Computed values

| Formula | System | Theory | Remark | Result |
|---|---|---|---|---|
| reaction Mo((CH3)3CN)2Cl2* → Mo((CH3)3CN)2Cl* + Cl* on Mo(110) precovered with 6.8 Cl per nm² | 1.75 nm² cell | RPBE//rev-vdW-DF2 | an earlier saddle may be higher | apparent activation barrier, referenced to the gas-phase reactant 1.97 eV |
| the reaction CoH(PF3)4* → Co(PF3)4* + H* on Co/Si-terminated CoSi(100) precovered with 5.1 CH3 per nm² | 1.56 nm² cell | rev-vdW-DF2 | this method missed its lab check on clean surfaces' barriers; the barrier may be too high, as the path starts above the reactants' lowest state | apparent activation barrier, referenced to the gas-phase reactant 0.22 eV |
| CF₃CHO(ads) → CF₃CO(ads) + H(ads) on Ir(111) at a N precoverage of 3.9 nm⁻² | 1.03 nm² cell | rev-vdW-DF2 | this method missed its lab check on clean surfaces' barriers; any barrier to entering the layer is left out | apparent activation barrier, referenced to the gas-phase reactant -0.63 eV |
| CH₃CH₂OH* → CH₂CH₂OH* + H* on Ru(0001) precovered with 2.0 CH₂CHCHCH₂/nm² | 1.02 nm² cell | rev-vdW-DF2 | this method missed its lab check on clean surfaces' barriers; any barrier to entering the layer is left out | apparent activation barrier, referenced to the gas-phase reactant 0.17 eV |
| the reaction TiCpCl3* → Ti(cyclo[CCHCHCHCH])Cl3* + H* on Si-terminated C54-TiSi2(111) precovered with 3.7 N(CH3)2 per nm² | 1.36 nm² cell | RPBE//rev-vdW-DF2 | the layer rearranges into a higher form than its reference, and a lower one may exist | apparent activation barrier, referenced to the gas-phase reactant 3.67 eV; transition-state energy relative to that on the clean surface, both referenced to the gas phase 1.95 eV |
| decomposition of SiH₃Cl* to SiH₂Cl* + H* over Ni/Si-terminated NiSi(111) in the presence of coadsorbed CO (8.6 nm⁻²) | 1.16 nm² cell | RPBE//rev-vdW-DF2 | the surface itself rearranges | apparent activation barrier, referenced to the gas-phase reactant 1.76 eV |
| splitting of surface-bound CH₃CH₂OH into surface-bound CH₂CH₂OH and H on the rhodium (111) surface already carrying 1.9 cyclopentadienyl ligands per square nanometer | 1.57 nm² cell | r2SCAN+rVV10//rev-vdW-DF2 | the same calculation in rev-vdW-DF2 missed its lab check on clean surfaces' barriers; any barrier to entering the layer is left out; the slab's lower magnetic state isn't used | apparent activation barrier, referenced to the gas-phase reactant -0.12 eV |